{"formula": "single Fe atom on free-standing monolayer 1H-MoSe2 with one Se of the top layer substituted by O", "case": "at the transition state for passing through", "xc": "r²SCAN+rVV10", "r_min(Fe–Se) [Å]": 2.48, "distortion energy of the sheet [eV]": 3.21}